{"compound": "gas-phase dissociative ionization e⁻ + Al(nPr)Cl → Al(nPr) + Cl⁺ + 2 e⁻", "method": "ωB97M-V//ωB97X-D3(BJ)", "remark": "not checked against measurements", "thermodynamic threshold (T = 0 K) [eV]": 16.59}
{"compound": "reaction SbCl2(g) + e⁻ → SbCl⁻(g) + Cl(g)", "method": "r2SCAN-D4//ωB97X-D3(BJ)", "remark": "not checked against measurements", "thermodynamic threshold (T = 0 K) [eV]": 1.81}
{"compound": "gas-phase dissociative electron attachment e⁻ + RhCp2 → RhCp⁻ + Cp", "method": "PBE0-D3(BJ)//ωB97X-D3(BJ)", "remark": "not checked against measurements", "thermodynamic threshold (T = 0 K) [eV]": 3.09}
{"compound": "dissociative electron attachment to gas-phase LuOF yielding O⁻ and LuF", "method": "CCSD(T)//ωB97X-D3(BJ)", "remark": "not checked against measurements", "thermodynamic threshold (T = 0 K) [eV]": 3.61}
{"compound": "the gas-phase ion-pair formation e⁻ + AlOF2 → AlOF⁺ + F⁻ + e⁻", "method": "PBE0-D3(BJ)//ωB97X-D3(BJ)", "remark": "not checked against measurements", "thermodynamic threshold (T = 0 K) [eV]": 11.89}
{"compound": "gas-phase dissociative ionization e⁻ + GaMe2(OMe) → GaMe2⁺ + OCH3 + 2 e⁻", "method": "CCSD(T)//ωB97X-D3(BJ)", "remark": "not checked against measurements", "thermodynamic threshold (T = 0 K) [eV]": 10.17}
{"compound": "reaction MoO2F(g) + e⁻ → MoOF⁻(g) + O(g)", "method": "r2SCAN-D4//ωB97X-D3(BJ)", "remark": "not checked against measurements", "thermodynamic threshold (T = 0 K) [eV]": 5.40}
{"compound": "e + SeCl(NH2) → NH2 + SeCl+ + 2e (dissociative ionization, gas phase)", "method": "r2SCAN-D4//ωB97X-D3(BJ)", "remark": "not checked against measurements", "thermodynamic threshold (T = 0 K) [eV]": 11.73}
{"compound": "e + PtCl2(CO) → CO + PtCl2+ + 2e (dissociative ionization, gas phase)", "method": "PBE0-D3(BJ)//ωB97X-D3(BJ)", "remark": "not checked against measurements", "thermodynamic threshold (T = 0 K) [eV]": 12.14}
{"compound": "gas-phase reaction e + AlH(NH2) → NH2⁺ + AlH + 2e", "method": "ωB97M-V//ωB97X-D3(BJ)", "remark": "not checked against measurements", "thermodynamic threshold (T = 0 K) [eV]": 14.03}
{"compound": "gas-phase dissociative electron attachment e⁻ + InH2(NMe3) → InH2⁻ + NMe3", "method": "r2SCAN-D4//ωB97X-D3(BJ)", "remark": "not checked against measurements", "thermodynamic threshold (T = 0 K) [eV]": -0.51}
{"compound": "the gas-phase dissociative electron attachment e⁻ + AgBr → Ag + Br⁻", "method": "CCSD(T)//ωB97X-D3(BJ)", "remark": "not checked against measurements", "thermodynamic threshold (T = 0 K) [eV]": -0.51}
{"compound": "gas-phase dissociative ionization e⁻ + SiH2(vinyl) → SiH2⁺ + C2H3 + 2 e⁻", "method": "CCSD(T)//ωB97X-D3(BJ)", "remark": "not checked against measurements", "thermodynamic threshold (T = 0 K) [eV]": 12.26}
{"compound": "electron-attachment-induced NH3 loss from gas-phase GeCl2(NH3) giving GeCl2⁻", "method": "r2SCAN-D4//ωB97X-D3(BJ)", "remark": "not checked against measurements", "thermodynamic threshold (T = 0 K) [eV]": -0.63}
{"compound": "reaction CHBr2(g) + e⁻ → CHBr⁻(g) + Br(g)", "method": "B2GP-PLYP-D3(BJ)//ωB97X-D3(BJ)", "remark": "not checked against measurements", "thermodynamic threshold (T = 0 K) [eV]": 1.56}
{"compound": "dissociative electron attachment to gas-phase AgCl(CO) yielding Cl⁻ and Ag(CO)", "method": "CCSD(T)//ωB97X-D3(BJ)", "remark": "not checked against measurements", "thermodynamic threshold (T = 0 K) [eV]": 0.70}